Simulation summary

formula, space group, case, functional, remark, net spin magnetic moment per cell [Bohr magnetons], largest single-site spin moment (m_max) [Bohr magnetons]
AlBNP, P3m1, "H_i^× center, calculated in a cell of 36 atoms", LDA, "doubtful: the moment doesn't fit the electron count, so bands are partly filled on this k-mesh", 0.514, 0.019
LaYAuCuO4, P-6m2, "Mn_Cu center, on 1 of 6 sublattice sites", r²SCAN, -, 4, 3.293
In2GaAl2P5, Cm, "Al_i^× center, calculated in a cell of 30 atoms", WC, doubtful, 0.002, 0.000
InGaS2, P-6m2, "neutral H interstitial, 32-atom cell", PBE+D3(BJ), "doubtful: the moment doesn't fit the electron count, so bands are partly filled on this k-mesh", 0.553, 0.020
Ta3NbN4O4, Cm, "C_N center (next to 1 Nb and 1 Ta), doped with 25% carbon", SCAN, -, 1, 0.330
Mg6O5S, P2/m, "V_Mg^× center (site 2 of 4), calculated in a cell of 24 atoms", PBE+D3, "doubtful: the moment doesn't fit the electron count, so bands are partly filled on this k-mesh", 0.876, 0.357
MgIn2S4, I41/amd, "As_S center, on 1 of 16 sublattice sites", GGA-PBE, doubtful, 0.330, 0.181
MgCd2Zn2O5, R3m, "Cu_Cd center (site 1 of 2), on 1 of 6 sublattice sites", GGA-PBE, -, 1.008, 0.547
hexagonal LiO, P63/mmc, "neutral Li vacancy (site 2 of 2), 32-atom cell", PBEsol+D3(BJ), -, 1, 0.142
GeSi5N8, I-4, "V_Si^× center (site 1 of 2), calculated in a cell of 28 atoms", PBE+D3, -, 4, 0.482
Sc2F3Br3, -, "Te_Br center in a sheet, on 1 of 12 sublattice sites", r²SCAN+rVV10, -, 1, 0.465
In2GaAlO6, R3, "V_Ga^× center, calculated in a cell of 40 atoms", AM05, -, 3, 0.413
Rb2MnTe2, C2/c, "neutral H interstitial, 30-atom cell", RPBE, -, 29, 4.368
hexagonal InN, -, "C_N center, doped with 12.5% carbon", GGA-PBEsol, doubtful, 0.229, 0.053
WMoO4, P-6m2, "Mo_i^× center, calculated in a cell of 24 atoms", PBE+D3(BJ), "doubtful: the moment doesn't fit the electron count, so bands are partly filled on this k-mesh", 0.997, 1.071
ZnS, R3m, "As_S center (site 1 of 3), on 1 of 12 sublattice sites", LDA, "doubtful: the moment doesn't fit the electron count, so bands are partly filled on this k-mesh", 0.556, 0.113
Al8P3As5, Cm, "V_Al^× center (site 5 of 8), calculated in a cell of 32 atoms", GGA-PBE, "doubtful: the moment doesn't fit the electron count, so bands are partly filled on this k-mesh", 1.113, 0.119
K2PtCl4, P4/mmm, "V_K^× center, calculated in a cell of 28 atoms", r²SCAN, -, 1, 0.130
BaSr2Ti3O9, P-3m1, "Cl_O center (site 2 of 2), on 1 of 18 sublattice sites", TPSS, doubtful, 0.000, 0.000
graphite (C), P63/mmc, "C_i^× center, calculated in a cell of 48 atoms", r²SCAN+rVV10, doubtful, 0.450, 0.050
Al4AsN3, P-43m, "Si_N center, on 1 of 12 sublattice sites", HSE, doubtful, 0.000, 0.000
wurtzite CdO, -, "V_Cd^× center, calculated in a cell of 36 atoms", GGA-PBEsol, "doubtful: the moment doesn't fit the electron count, so bands are partly filled on this k-mesh", 1.852, 0.224
Mo2STe3, P3m1, "V_S^× center, calculated in a cell of 24 atoms", GGA-PBEsol, doubtful, 0.126, 0.042
rhombohedral CrCl3, -, "V_Cr^× center, calculated in a cell of 32 atoms", r²SCAN+rVV10, -, 0.018, 2.681
AlBN2, Pmc21, "H_i^× center, calculated in a cell of 64 atoms", RPBE, -, 1, 0.267
MgInAlO4, R3m, "V_In^× center, calculated in a cell of 28 atoms", GGA-PBE, -, 3, 0.508
AlN, Fm-3m, "C substituting for N, 12.5% C", r²SCAN, "doubtful: the moment doesn't fit the electron count, so bands are partly filled on this k-mesh", 0.713, 0.270
CaMnAsBi, I-4m2, "Fe_Mn center, ε_biaxial = +3%, strain plane (001) in the ordered-cell basis, doping level 1/10", GGA-PBE, -, 0.940, 3.579
HfZr2TiO8, P-42m, "N_O center (3-fold site), doped with 12.5% nitrogen", r²SCAN, -, 1, 0.561
Na2TaNbO6, R3, "N_O center (site 1 of 2), on 1 of 18 sublattice sites", r²SCAN, -, 1, 0.606
Ti3VO8, Cmmm, "Bi_Ti center (site 1 of 2), on 1 of 6 sublattice sites", LAK, -, 1, 0.995
SnO2, P42/nmc, "F_i^× center, calculated in a cell of 24 atoms", PW91, -, 1, 0.126